Within DFT-PBEsol, W<sub>3</sub>TaMo<sub>2</sub>Al<sub>2</sub> intermetallic (Pmm2, #25) is found to have a longitudinal speed of sound in a polycrystal of 5.687 km/s, a transverse speed of sound in a polycrystal of 3.213 km/s and an elastic Debye temperature of 427.8 K.

Within DFT-r2SCAN, Sc<sub>6</sub>Cu<sub>5</sub>Zn intermetallic (Cmmm, #65) is found to have a formation energy of -0.31 eV/atom.

Within DFT-r2SCAN, the (11-20) surface of FeCo<sub>6</sub>Pd intermetallic (P3m1, #156) (5.0 Å thick) is found to have a surface energy of 2.15 J/m2.

The (100) surface of β-YF3-type gadolinium(III) fluoride (9.8 Å thick) was studied in DFT-PBEsol, where its ionization energy equals 7.31 eV.

A (11-20)-oriented film of Co<sub>2</sub>NiSi<sub>3</sub> (cobalt nickel silicide) (film thickness ~8 Å, {110}-oriented with respect to the parent cubic axes, Ir in place of the outermost Co) was studied in DFT-PBEsol, where its mean distance to the nearest neighbour equals 2.348 Å, its height between the outermost atoms equals 6.592 Å and its distance from a replaced site to the nearest atom of the rest of the film equals 2.352 Å.

The (11-20) surface of Hg<sub>2</sub>Cd<sub>3</sub>S<sub>2</sub>Te<sub>3</sub> (R3m, #160) (6.6 Å thick) was studied in HISS, where its calculated band gap equals 2.14 eV.

CaScZnGa intermetallic (F-43m, #216) was studied in DFT-PBEsol, where its bulk modulus equals 59 GPa.

Al-site As (As<sub>Al</sub>) in delafossite copper aluminum dioxide (R-3m, #166) (sublattice concentration 1/7) was studied in DFT-r2SCAN, where its lattice constant a equals 2.904 Å, its lattice constant c equals 17.00 Å, its mean distance from the doped site to its 6 nearest neighbours equals 2.109 Å and its change in volume per atom equals 4.592 %.

Sn<sub>3</sub>BiTe<sub>4</sub> (tin bismuth telluride) (R-3m, #166) was studied in DFT-r2SCAN, where its lattice constant a equals 4.620 Å and its lattice constant c equals 42.20 Å.

ScGa<sub>3</sub>N<sub>4</sub> (scandium gallium nitride) (P-43m, #215) was studied in DFT-HSE06, where its onset of strong absorption (10 per μm) equals 4.525 eV, its reflectance at 589 nm equals 15.56 %, its refractive index at 589 nm equals 2.303, its extinction coefficient at 589 nm equals 0.000, its refractive index at 193 nm equals 3.281 and its extinction coefficient at 193 nm equals 1.056.

A neutral Al interstitial (Al<sub>i</sub>) in Hf<sub>2</sub>AlN (hafnium aluminum nitride) (R-3m, #166) (28 atoms per supercell) was studied in optB86b-vdW, where its density of states within about 0.4 eV of the Fermi level equals 0.427 states/eV per atom.

Within DD-r²SCANH, Au substituting for Mg in MgMoN2 (P63/mmc) (1 in 8) (remark: doubtful: the moment doesn't fit the electron count, so bands are partly filled on this k-mesh) is found to have a calculated widest gap near the Fermi level of 0.791 eV, a calculated gap between filled and empty levels of 0.000 eV, a net spin moment of the cell of 0.774 μB and a largest spin moment on one atom of 0.241 μB.

The (110) surface of Rh<sub>5</sub>Pt intermetallic (P4/mmm, #123) (5.7 Å thick) was studied in DFT-r2SCAN, where its work function equals 5.09 eV.

Within EV93, neutral antisite Si on the Mn sublattice (Si<sub>Mn</sub>) in melilite-type MnSr<sub>2</sub>Si<sub>2</sub>O<sub>7</sub> (48 atoms per supercell) (remark: doubtful: the moment doesn't fit the electron count, so bands are partly filled on this k-mesh) is found to have a net spin moment of the cell of 14.07 μB and a largest spin moment on one atom of 4.304 μB.

Within MS0, a neutral Se-site vacancy (V<sub>Se</sub>) (site 2 of 2) in Ge<sub>8</sub>SSe<sub>2</sub>Te<sub>5</sub> (P1, #1) (48-atom cell, μ<sub>i</sub> = μ<sub>i</sub>(pure element)) (remark: doubtful: it includes the strain energy of another functional's geometry) is found to have a formation energy of 2.33 eV.

Within DFT-HSE06, the (11-20) surface of CoPt<sub>2</sub>Ni<sub>2</sub>Si<sub>4</sub> (cobalt platinum nickel silicide) (P3m1, #156) (7.8 Å thick) is found to have a work function of 4.92 eV.

Nb-site Mo (Mo<sub>Nb</sub>) in NbPdCu<sub>4</sub> intermetallic (F-43m, #216) (sublattice concentration 1/4) was studied in DFT-r2SCAN, where its substitution energy equals 1.51 eV.

Within DFT-HSE06, a neutral Sc-site vacancy (V<sub>Sc</sub>) (site 3 of 3) in Sc<sub>2</sub>GeO<sub>5</sub> (C2/c, #15) (48 atoms per supercell) is found to have a mean outward shift of the defect site's first shell of neighbours of 0.150 Å and a largest shift of a host atom of 0.480 Å.

Within DFT-r2SCAN, a neutral W vacancy (site 4 of 4) in TaW4MoN6 (P3m1) (48-atom cell) is found to have a density of states within about 0.4 eV of the Fermi level of 0.545 states/eV per atom.

Within BEEF-vdW, the (0001) surface of Mg<sub>2</sub>Sc<sub>3</sub>Pd<sub>4</sub> intermetallic (P-3m1, #164) (8.7 Å thick) is found to have a work function of 2.97 eV.

Within r²SCAN+rVV10, the (110) surface of NbCr intermetallic (Pm-3m, #221) (6.5 Å thick) is found to have a net magnetic moment of 0.85 μB/atom.

A neutral Zn vacancy (site 1 of 2) in Mg3CdZn2S6 (R3m) (48-atom cell, from the pure elements) was studied in DFT-PBEsol, where its formation energy equals 4.36 eV.

Within DFT-HSE06, the (110) surface of WCr (Pm-3m) (6.4 Å film) is found to have a density of states within about 0.2 eV of the Fermi level of 0.692 states/eV per atom.

Within DFT-PBEsol, Zn-site Co (Co<sub>Zn</sub>) in monoclinic zinc tungsten oxide (sublattice concentration 1/8) is found to have a calculated gap between filled and empty levels of 0.375 eV.